HSE06 on r²SCAN geometries gives an interstitial Pd solute atom in hydrogen-containing amorphous silicon nitride (SiN:H, 20% H) (0 charge state, average over supercells) (remark: not checked against measurements; the glass is a bond-switching model; the guest binds to a flaw of the glass in some cells) a diffusion barrier for 10 Å of travel starting at the global-minimum site of 1.32 eV. r²SCAN predicts that an extra Ir atom in H-free amorphous silicon oxycarbide with 9% C (+1 charge state, average over supercells) (remark: not checked against measurements; the glass is a bond-switching model) has a diffusion barrier for 10 Å of travel starting at the global-minimum site of 4.01 eV. r²SCAN predicts that an Mo atom dissolved interstitially in amorphous Ta3N5 (+6 charge state, average over supercells) (remark: not checked against measurements; a learned potential made the glass; a lower path may be missing) has a diffusion barrier for 10 Å of travel starting at the global-minimum site of 5.47 eV. r²SCAN+rVV10 on r²SCAN geometries predicts that an Li atom dissolved interstitially in amorphous HfAl2O5 (+1 charge state, average over supercells) (remark: not checked against measurements; a learned potential made the glass) has a diffusion barrier for 10 Å of travel starting at the global-minimum site of 1.85 eV.